crystal	symmetry	system	method	remark	result
SnZn₃Te₄	Pm-3m	-	PBEsol	-	Hill-averaged shear modulus GH 29.61 GPa; Hill-averaged Young's modulus 76.12 GPa; VRH Poisson's ratio 0.285; longitudinal sound speed in the polycrystalline material 3.778 km/s; transverse wave speed cT in a polycrystalline solid 2.071 km/s; θD from elastic constants 235.7 K
TiS	P-6m2	-	r²SCAN+rVV10	doubtful	electronic density of states near the Fermi level (within about 0.2 eV) 0.163 states/eV per atom
ZnMgO₂(11-20) surface	R3m	film 8.1 angstroms in thickness	PBEsol	-	electron affinity χ 3.63 eV
ThOs2Si2	I4/mmm	(100) surface, 4.2 Å film	r²SCAN	-	work function Φ 4.73 eV
Bi₂Te₃	R-3m	2D form, 1 monolayer	PBE+D3(BJ)	-	cleaving energy 0.45 J m⁻²
TiTaCo2Si2	Pmn21	(100) surface, 7.3 Å film	rSCAN	-	work function Φ 4.69 eV
Tl₃AsSe₂S(010) surface	Cm	film 14.4 angstroms in thickness	r²SCAN	-	theoretical min. direct gap 1.341 eV
V3Mn3Sn2	P-6m2	-	PBEsol	-	atomic volume 14.1 Å³ per atom
TaW2Mo2	C2/m	(100) surface, 19.4 Å film	PBEsol	-	theoretical VBM–CBM gap 0.00 eV
Zn₃Cd₂S₃Se₂(11-20) surface	R3m	film 3.9 angstroms in thickness	PET-OMat-S (machine-learned potential)	-	surface energy per unit area 0.24 J m⁻²
PtTiSe₂Te₂	Cm	2D form, 3L	LDA	-	electronic density of states near the Fermi level (within about 0.2 eV) 0.217 states/eV per atom
Pd₅La	P6/mmm	neutral missing Pd atom (VPd) (6-fold site), in the palladium-rich limit, using a cell of 36 atoms	rSCAN	doubtful: it includes the strain energy of another functional's geometry	formation energy 1.11 eV
ZrSiC₂	P3m1	vanadium dopant on a Zr site (site 3 of 3), 11.1% V doping	PBEsol	-	theoretical energy gap between occupied and unoccupied states 0.000 eV
WHfO₄(010) surface	Pmn2₁	film 9.8 angstroms in thickness	r²SCAN	-	surface energy per unit area 1.34 J m⁻²
SnGe3	R3m	(11-20) surface, 4.2 Å film, hydrogen-capped	PBE	-	electron affinity χ 3.41 eV
Sn₃Ge₃N₈	R-3m	neutral antisite Ge on the Sn sublattice (GeSn), 28-atom cell, μi = μi(pure element)	MACE-MPA-0+D3(BJ) (machine-learned potential)	-	formation energy -0.28 eV